orthorhombic RbKPdBr4 (Pmmm) (at 1.5 gigapascals) was studied in HSE06, where its d_max from K to its first coordination shell equals 3.341 Å and its volume change equals -10.37 %.
Within r²SCAN, orthorhombic KBa2BiO5 (Immm) (-1% equibiaxial strain in (010)) is found to have a d_max from K to its first coordination shell of 3.267 Å and a strain along the (010) plane normal of 0.846 %.
Within HSE06, monoclinic K4H2ClBr (P2/m) (+1.5% equibiaxial strain in (001)) is found to have a d_max from K to its first coordination shell of 3.230 Å and a strain along the (001) plane normal of -1.063 %.
Within HSE06, orthorhombic K3Na6As2P (Immm) (+3% equibiaxial strain in (010)) is found to have a d_max from K to its first coordination shell of 3.236 Å and a strain along the (010) plane normal of -2.096 %.
monoclinic K2CaCl4 (C2/m) (+1% equibiaxial strain in (010)) was studied in r²SCAN, where its d_max from K to its first coordination shell equals 3.641 Å and its strain along the (010) plane normal equals -0.521 %.
orthorhombic K2PtS2 (Cmc21) (at 4 gigapascals) was studied in r²SCAN, where its d_max from K to its first coordination shell equals 4.061 Å and its volume change equals -8.349 %.
monoclinic K2S2O5 (P21/m) (-0.75% equibiaxial strain in (001)) was studied in HSE06, where its d_max from K to its first coordination shell equals 3.022 Å and its strain along the (001) plane normal equals 0.891 %.
Within r²SCAN, K2AuBr2Cl2 (Cmmm) is found to have a d_max from K to its first coordination shell of 3.408 Å.
Within r²SCAN, monoclinic KGaSe2 (C2/c) (+0.8% equibiaxial strain in (001)) is found to have a d_max from K to its first coordination shell of 3.556 Å and a strain along the (001) plane normal of -0.273 %.
Within r²SCAN, orthorhombic K3AlP2 (Ibam) is found to have a d_max from K to its first coordination shell of 3.842 Å.
Within r²SCAN, orthorhombic K2MgH3F (Immm) is found to have a d_max from K to its first coordination shell of 2.844 Å.
monoclinic K2CdSnS4 (C2) (+1.6% uniaxial strain parallel to [010]) was studied in r²SCAN, where its d_max from K to its first coordination shell equals 3.545 Å and its mean lateral strain ε_lat equals -0.482 %.
monoclinic KLiSnS2 (C2/m) (at 1 gigapascals) was studied in HSE06, where its d_max from K to its first coordination shell equals 3.580 Å and its volume change equals -6.562 %.